Simulation summary

baddeleyite (O2Zr), Si on the Zr site paired with a missing O atom (Si_Zr–v_O), charge -1, spin 1/2, on the O site with 3 Zr at a mean 2.09 Å, about C1 symmetry; PBEsol on HSE06 geometries; net unpaired spin on all oxygen atoms combined 0.26 electrons; net unpaired spin on all silicon atoms combined 0.45 electrons; net unpaired spin on all zirconium atoms combined 0.29 electrons
rutile SnO2 [P42/mnm], Rh on Sn's site, charge 0, spin 1/2, about D2h symmetry; r2SCAN on HSE06 geometries; net unpaired spin on all oxygen atoms combined 0.35 electrons; net unpaired spin on all rhodium atoms combined 0.65 electrons; net unpaired spin on all tin atoms combined -0.01 electrons
rutile (O2Ti), Tc on the Ti site (Tc_Ti), charge -2, spin 3/2, about Cs symmetry; DD-PBE0 on HSE06 geometries (remark: this charge is never the stable one); net unpaired spin on all oxygen atoms combined 0.37 electrons; net unpaired spin on all technetium atoms combined 1.65 electrons; net unpaired spin on all titanium atoms combined 0.98 electrons